HSE run on CuMg₃S₅Y in Pnnm finished: calculated least direct gap = 2.50 eV
r²SCAN run on o'-P2O5 in Pnma finished: calculated least direct gap = 6.15 eV